First-principles data

[r2SCAN+rVV10] Se-substituted polar orthorhombic Hf0.5Zr0.5O2 (Pca2_1) with Se on 1.56% of the anion sites, zero external stress, one special quasi-random Hf16Zr16O63Se cell, domain-wall-free switching with interchange of the spacer and polar layers (remark: another path to the same state is lower): volume per cation site (at the transition state) = 35.85 Å³, theoretical band gap (at the transition state) = 3.89 eV
[r2SCAN+rVV10] polar o-Hf0.5Zr0.5O2 with 6.25% of the cations replaced by Sn, (001) thin film, -2% epitaxial strain, one Hf15Zr15Sn2O64 SQS supercell, lowest unconstrained path found for ferroelectric switching of 32 f.u.: volume per cation site (at the transition state) = 32.68 Å³, theoretical band gap (at the transition state) = 4.39 eV
[r2SCAN+rVV10] polar orthorhombic (Pca21) ZrO2 with Ba on 3.12% of the cation sites and Mo on 3.12% of the cation sites, zero pressure, one Zr30BaMoO64 SQS: volume per cation site = 34.42 Å³, mean polar displacement of the anions from their fluorite sites = 0.280 Å
[r2SCAN+rVV10] polar HfO2 (Pca2_1, No. 29) with 12.5% overall cation-site La occupancy built up by successively filling adjacent cation layers parallel to the bc plane and 3.12% of the O positions left empty to compensate, polarization flipped uniformly in a stress-free Hf28La4O62 cell, polar layers and nonpolar spacers trading roles: volume per cation site (at the transition state) = 35.00 Å³, theoretical band gap (at the transition state) = 4.37 eV
[r2SCAN+rVV10] wurtzite AlN co-doped with Zn (16.7% of cation sites) and Si (16.7% of cation sites), (0001) thin film, +1% epitaxial strain, one Al32Zn8Si8N48 SQS supercell, lowest unconstrained path found for ferroelectric switching of 48 f.u.: volume per cation site (at the transition state) = 21.35 Å³, c/a ratio (at the transition state) = 1.610, theoretical band gap (at the transition state) = 2.81 eV
[r2SCAN+rVV10] zinc blende AlN with Ga on 4.17% of the cation sites and La on 4.17% of the cation sites, stress-free, one quasi-random Al44Ga2La2N48 cell: volume per cation site = 21.58 Å³
[r2SCAN+rVV10] lanthanum-doped ZrO2, antipolar orthorhombic phase (Pbca), 6.25% of cation sites doped, 1.56% of oxygen sites vacant as compensation, coherent with the (111) plane of the polar phase at -1% biaxial strain, in its own most stable orientation, one SQS supercell (Zr30La2O63): volume per cation site = 33.93 Å³, mean in-plane stress (positive if tensile) = -3.7 GPa
[r2SCAN+rVV10] wurtzite AlN co-doped with Ca (16.7% of cation sites) and Ti (16.7% of cation sites), (0001) thin film, +3% epitaxial strain, one Al32Ca8Ti8N48 SQS supercell, lowest unconstrained path found for ferroelectric switching of 48 f.u.: volume per cation site (at the transition state) = 23.83 Å³, c/a ratio (at the transition state) = 1.467, theoretical band gap (at the transition state) = 1.52 eV